* orthorhombic strontium lanthanum palladium germanide (Sr2LaPd4Ge4) (space group Immm): r2SCAN meta-GGA Ge–Ge nearest-neighbor distance 2.46 angstrom, nearest-neighbour bond length d(Pd–Ge) 2.50 angstrom, nearest-neighbour bond length d(Sr–Ge) 3.26 angstrom, nearest-neighbour bond length d(La–Pd) 3.28 angstrom
* cubic magnesium platinum germanide (Mg4Pt7Ge6) (space group Im-3m): r2SCAN meta-GGA nearest-neighbour bond length d(Pt–Ge) 2.56 angstrom, nearest-neighbour bond length d(Mg–Pt) 2.90 angstrom
* monoclinic yttrium americium sulfide (Y3AmS6) (space group P2_1/m): r2SCAN meta-GGA nearest-neighbour bond length d(Y–S) 2.67 angstrom, nearest-neighbour bond length d(Am–S) 2.86 angstrom
* orthorhombic calcium carbide (CaC2) (space group Immm): r2SCAN meta-GGA C–C nearest-neighbor distance 1.25 angstrom, nearest-neighbour bond length d(Ca–C) 2.62 angstrom
* TlPdSe (space group C2/m): r2SCAN+rVV10 nearest-neighbour bond length d(Pd–Se) 2.46 angstrom, nearest-neighbour bond length d(Tl–Pd) 2.89 angstrom
* monoclinic Br4Cl2Li3Y (space group C2): r2SCAN+rVV10 nearest-neighbour bond length d(Li–Cl) 2.54 angstrom, nearest-neighbour bond length d(Y–Cl) 2.65 angstrom, nearest-neighbour bond length d(Li–Br) 2.67 angstrom
* rhombohedral Fe-Ir-Ga compound Fe6IrGa (space group R-3m): r2SCAN meta-GGA Fe–Fe nearest-neighbor distance 2.50 angstrom, nearest-neighbour bond length d(Fe–Ga) 2.53 angstrom, nearest-neighbour bond length d(Fe–Ir) 2.53 angstrom
* rhombohedral Co-Ir compound Co3Ir2 (space group R-3m): r2SCAN meta-GGA Co–Co nearest-neighbor distance 2.45 angstrom, nearest-neighbour bond length d(Co–Ir) 2.60 angstrom
* monoclinic rubidium plutonium fluoride (Rb3PuF6) (space group C2): r2SCAN+U nearest-neighbour bond length d(Pu–F) 2.28 angstrom, nearest-neighbour bond length d(Rb–F) 2.72 angstrom
* trigonal sodium yttrium plutonium chloride (NaYPuCl6) (space group P-31c): r2SCAN+U nearest-neighbour bond length d(Y–Cl) 2.65 angstrom, nearest-neighbour bond length d(Na–Cl) 2.78 angstrom, nearest-neighbour bond length d(Pu–Cl) 2.90 angstrom
* tetragonal Ca-La-Mg compound Ca14LaMg (space group P4/mmm): r2SCAN meta-GGA nearest-neighbour bond length d(Ca–Mg) 3.78 angstrom, Ca–Ca nearest-neighbor distance 3.81 angstrom, nearest-neighbour bond length d(Ca–La) 3.85 angstrom
* Y2Ni2Si (space group C2/c): r2SCAN meta-GGA nearest-neighbour bond length d(Ni–Si) 2.41 angstrom, nearest-neighbour bond length d(Y–Ni) 2.84 angstrom
* Ti2CoPd (space group P4/mmm): r2SCAN meta-GGA nearest-neighbour bond length d(Ti–Co) 2.60 angstrom, nearest-neighbour bond length d(Ti–Pd) 2.73 angstrom
* monoclinic Br2Cl4PuRb2 (space group C2/m): r2SCAN+rVV10 nearest-neighbour bond length d(Pu–Cl) 2.59 angstrom, nearest-neighbour bond length d(Pu–Br) 2.76 angstrom, nearest-neighbour bond length d(Rb–Cl) 3.41 angstrom
* tetragonal FH2O2Rb (space group P-42_1m): r2SCAN meta-GGA nearest-neighbour bond length d(O–H) 1.00 angstrom, nearest-neighbour bond length d(H–F) 1.51 angstrom, nearest-neighbour bond length d(Rb–F) 2.73 angstrom, nearest-neighbour bond length d(Rb–O) 2.95 angstrom
* monoclinic silver tantalum oxide (AgTa2O6) (space group C2/m): r2SCAN meta-GGA nearest-neighbour bond length d(Ta–O) 1.80 angstrom, nearest-neighbour bond length d(Ag–O) 2.10 angstrom
* rhombohedral Sc-Zr-Ni compound Sc3ZrNi4 (space group R-3m): r2SCAN meta-GGA nearest-neighbour bond length d(Zr–Ni) 2.68 angstrom, nearest-neighbour bond length d(Sc–Ni) 2.70 angstrom
* Am8Sb3O8 (space group C2/m): r2SCAN meta-GGA nearest-neighbour bond length d(Am–O) 2.24 angstrom, nearest-neighbour bond length d(Am–Sb) 3.28 angstrom
* hexagonal ClO12Pb5V3 (space group P6_3/m): r2SCAN meta-GGA nearest-neighbour bond length d(V–O) 1.71 angstrom, nearest-neighbour bond length d(Pb–O) 2.34 angstrom, nearest-neighbour bond length d(Pb–Cl) 3.18 angstrom
* Y6Mg23Rh (space group Fm-3m): r2SCAN meta-GGA nearest-neighbour bond length d(Y–Rh) 2.77 angstrom, Mg–Mg nearest-neighbor distance 2.92 angstrom
* triclinic thallium silver platinum bromide (TlAg2PtBr8) (space group P-1): r2SCAN+rVV10 nearest-neighbour bond length d(Pt–Br) 2.49 angstrom, nearest-neighbour bond length d(Ag–Br) 2.62 angstrom, nearest-neighbour bond length d(Tl–Br) 2.88 angstrom
* orthorhombic strontium lanthanum tantalum nitride (Sr2LaTaN4) (space group Pmn2_1): r2SCAN meta-GGA nearest-neighbour bond length d(Ta–N) 1.93 angstrom, nearest-neighbour bond length d(La–N) 2.30 angstrom, nearest-neighbour bond length d(Sr–N) 2.43 angstrom
* monoclinic La-Pt-Ga compound La2PtGa (space group P2_1/m): r2SCAN meta-GGA nearest-neighbour bond length d(Pt–Ga) 2.85 angstrom, nearest-neighbour bond length d(La–Pt) 3.04 angstrom
* orthorhombic Sc-Rh-Cu compound Sc6Rh5Cu (space group Immm): r2SCAN meta-GGA nearest-neighbour bond length d(Sc–Rh) 2.77 angstrom, nearest-neighbour bond length d(Sc–Cu) 2.79 angstrom